Computed values

At the r²SCAN level, PtAl2 [Fm-3m] (fluorite-type structure, in hydrostatic tension) (remark: past the first instability in r2SCAN) shows a shortest Pt–Al bond length at peak stress among bonds present in the unstrained crystal of 2.91 Å, a max. Pt-Al interatomic distance at max. stress (zero-strain neighbor list) of 2.91 Å, a shortest Al–Al bond length at peak stress among bonds present in the unstrained crystal of 3.36 Å and a longest Al–Al bond length at peak stress (bonds as defined in the unstrained crystal) of 3.36 Å.